Computed values

LAK on r2SCAN geometries run on amorphous InGaZnO4 (cooled at 270 K/ps), O atom (bonded to 3 In; 2.48 Å from the defect) at an O vacancy holding two H (charge +2; as one H on metal and a hydroxyl; the missing O was bonded to 2 In and 1 Ga; nearest metals Ga at 1.8 Å, In at 2.4 Å, Zn at 2.9 Å, In at 3.0 Å and In at 3.7 Å) (remark: such values missed their lab check; a learned potential made the glass) finished: quadrupole coupling C_Q of ¹⁷O = 4.87 MHz